DFT results

Q: What does DFT (r2SCAN) give for LiIrGa<sub>2</sub> [#225]?
A: The electronic density of states near the Fermi level (within about 0.4 eV) is 0.369 states/eV per atom.

Q: What does DFT (PBEsol) give for Ni?
A: The magnetic moment per atom is 0.60 μB/atom.
In experiments on it, the saturation moment per atom is 0.6 μB (fcc).

Q: What does DFT-LDA give for a freestanding sheet of VSnSe<sub>4</sub> [#10] (layer count 1)?
A: The electronic density of states near the Fermi level (within about 0.2 eV) is 0.496 states/eV per atom, the spin polarization near the Fermi level is 51.88 % and the largest on-site spin moment is 1.078 μB.

Task: estimate the DFT-LDA result for neutral V(Sc) (site 1 of 4) in Al2GaInSc8N12 [P-1] (24-atom cell, from the pure elements) (remark: doubtful: it includes the strain energy of another functional's geometry).
Answer: defect formation energy 9.93 eV

Task: estimate the CHGNet 0.3.0 (machine-learned potential) result for a (11-20)-oriented AlN surface (film 7.8 angstroms in thickness).
Answer: surface energy 1.68 J m-2

Q: What does r²SCAN+D3(BJ) give for a substitutional P impurity at the Se site (P<sub>Se</sub>) in SnSSe [#11] (1 out of 8)?
A: The cell length a is 5.957 angstrom, the lattice parameter b is 3.761 angstrom, the unit-cell edge length c is 6.508 angstrom, the average nearest-neighbor distance at the 3-coordinate dopant site is 2.592 angstrom and the relative change in volume per atom is -1.679 %.

Task: estimate the DFT (r2SCAN) result for a (11-20)-oriented CaAgAs surface [#194] (film 4.4 angstroms in thickness).
Answer: surface energy 0.85 J m-2

Task: estimate the WC result for the (111) surface of Au [Fm-3m] (16.5 Å film).
Answer: electronic density of states near the Fermi level (within about 0.2 eV) 0.300 states/eV per atom

Q: What does MACE-MPA-0 (machine-learned potential) give for a (11-20)-oriented InAlPAs surface [#156] (film 6.1 angstroms in thickness)?
A: The surface energy is 0.49 J m-2.

Task: estimate the DFT-LDA result for a (11-20)-oriented hexagonal WN surface [#187] (film 7.1 angstroms in thickness).
Answer: surface energy 2.30 J m-2

Task: estimate the DFT (r2SCAN) result for the (11-20) surface of TiNbC2 [R-3m] (4.6 Å film).
Answer: electronic density of states near the Fermi level (within about 0.2 eV) 0.523 states/eV per atom

Q: What does HSE06@PBE give for KO<sub>4</sub>Br [#88]?
A: The theoretical minimum direct band gap is 5.194 eV.

Task: estimate the MACE-MPA-0 (machine-learned potential) result for Ag<sub>2</sub>Al<sub>2</sub>Se<sub>3</sub>S [#5].
Answer: G<sub>VRH</sub> 16.44 GPa, E<sub>VRH</sub> 44.60 GPa, highest Gamma-point phonon wavenumber of the calculated cell 386.3 cm^-1, energy relative to the composition-weighted average of AgAlSe<sub>2</sub> and AgAlS<sub>2</sub> in their I-42d forms 6.803 meV atom⁻¹, Voigt-Reuss-Hill Poisson ratio ν<sub>VRH</sub> 0.356 and isotropic aggregate V<sub>P</sub> 4.018 km s⁻¹

Task: estimate the PBE+D3(BJ) result for a (11-20)-oriented Na<sub>3</sub>Cl<sub>2</sub>Br surface [#187] (film 6.0 angstroms in thickness).
Answer: theoretical E<sub>g</sub> 3.99 eV

Task: estimate the DFT (PBEsol) result for a neutral Si-on-Ni antisite defect (Si<sub>Ni</sub>) in CoNiSi<sub>4</sub> [#166] (24-atom supercell).
Answer: average outward displacement of the defect's nearest neighbors 0.094 angstrom and displacement d<sub>max</sub> of the most displaced host atom 0.097 angstrom

Task: estimate the PBE+D3(BJ) result for SbGaSe2Te [R3m].
Answer: total DOS at the Fermi energy 0.142 states/eV per atom

Task: estimate the DFT-LDA result for SnSi<sub>2</sub>Ge<sub>3</sub> [#119] (remark: doubtful: the gap is so narrow that the bands may be inverted).
Answer: hole effective mass m<sub>h</sub>* harmonically averaged over directions 0.076 m_e

Task: estimate the EAM (force field) result for a (0001)-oriented Ru surface (film 17.0 angstroms in thickness).
Answer: surface energy 3.03 J m-2

Task: estimate the PET-OMat-S (machine-learned potential) result for Al<sub>2</sub>PN [#115].
Answer: volume per atom 15.0 Å3/atom

Task: estimate the r²SCAN+D3(BJ) result for a neutral Cu-on-Si antisite defect (Cu<sub>Si</sub>) in ThCu<sub>2</sub>Si<sub>2</sub> [#139] (25-atom supercell).
Answer: electronic density of states near the Fermi level (within about 0.4 eV) 0.267 states/eV per atom

Task: estimate the DFT-LDA result for the (010) surface of HfTiO4 [P21/c] (9.5 Å film).
Answer: electron affinity 5.06 eV

Task: estimate the SevenNet-l3i5 (machine-learned potential) result for a substitutional H impurity at the O site (H<sub>O</sub>) (site 1 of 3) in ordered Sn<sub>0.75</sub>Ge<sub>0.25</sub>O<sub>2</sub> [#71] (1 out of 16).
Answer: ΔE<sub>sub</sub> 3.76 eV

Task: estimate the optB88-vdW result for a sheet of NbSnPtSe4S2 (remark: doubtful).
Answer: electronic density of states near the Fermi level (within about 0.4 eV) 0.407 states/eV per atom

Q: What does DFT (r2SCAN) give for a neutral Ti-on-Hf antisite defect (Ti<sub>Hf</sub>) in ordered Hf<sub>0.75</sub>Ti<sub>0.25</sub>N [#221] (32-atom supercell)?
A: The electronic density of states near the Fermi level (within about 0.4 eV) is 0.361 states/eV per atom.